First-principles data

When Rb2KNaS6 (Cm, monoclinic) is calculated with PBEsol, the average distance d_avg from K to the 9 nearest atoms is 3.297 angstrom and the average distance d_avg from Na to the 9 nearest atoms is 3.264 angstrom.